Sc2FeAg (space group P4/mmm) by DFT (PBEsol) => DOS within ~0.4 eV of E_F 0.597 states/eV per atom
Pt2Au (space group I4/mmm), (110) slab, d_slab = 9.9 Å by DFT (r2SCAN) => vacuum work function 5.61 eV
WCr (space group Pm-3m), (110) slab, d_slab = 4.2 Å by DFT-LDA => vacuum work function 4.88 eV
LaYAl2 (space group P4/mmm) by vdW-DF3-opt1 => computed electronic band gap 0.00 eV
Pd4Ag (space group R-3m), neutral silver vacancy, 35-atom simulation cell by DFT (r2SCAN) => average nearest-neighbor outward relaxation at the defect site -0.038 Å, max. displacement of host atoms 0.048 Å
NbFeCo4 (space group F-43m), neutral antisite iron on the niobium sublattice, 24-atom supercell, referenced to the pure elements by DFT (r2SCAN) => defect formation enthalpy ΔH_f 0.71 eV
Ni12AgSn3 (space group P4/mmm) by DFT (PBEsol) => elastic modulus C13 156.2 GPa, elastic modulus C33 255.8 GPa, elastic modulus C44 105.0 GPa, maximum atom-resolved spin moment 0.441 Bohr magnetons, isotropic Poisson ratio (VRH) 0.321
Hf4ZnC2Sb (space group P-6m2), neutral Hf vacancy (site 2 of 2), 32-atom cell by DFT (r2SCAN) => average nearest-neighbor outward relaxation at the defect site 0.113 Å, max. displacement of host atoms 0.336 Å
Au3Ag2In (space group P-6m2), (11-20) slab, d_slab = 5.9 Å by DFT (r2SCAN) (remark: doubtful) => DOS within ~0.2 eV of E_F 0.265 states/eV per atom
CsRb3Na2As2 (space group P3m1) by HSEsol (remark: doubtful: it includes the strain energy of another functional's geometry) => excess enthalpy over a mechanical mixture of P63/mmc Rb2NaAs and P63/mmc Cs2NaAs 2.906 meV/atom
CdAt2 (space group R-3m) by PET-MAD-S 1.6+D3(BJ) (machine-learned potential) => Hill shear modulus 9.26 GPa, modulus of elasticity (Hill average) 23.78 GPa, elastic modulus C11 34.74 GPa, elastic modulus C12 14.73 GPa, elastic modulus C13 10.81 GPa, elastic modulus C33 26.04 GPa
MgBe2P2 (space group P-3m1) by hybrid DFT (HSE06) => formation enthalpy -0.57 eV per atom